First-principles data

- bare amorphous InGaZnO4 substrate, surface Ga atom (bonded to 3 O, and to C of the adsorbate; 1.2 Å below the adsorbate-free surface's top heavy atom) beside intact adsorbed CF2, θ = 0.86 nm⁻²: r2SCAN+rVV10 (remark: one small patch, and a learned potential made the glass; at best metastable, as a reacted form is lower; a bond of the surface opens) shortest bond length Ga-O 1.86 Å, longest bond length Ga-O 1.91 Å, bond length Ga-C (to the adsorbate) 2.02 Å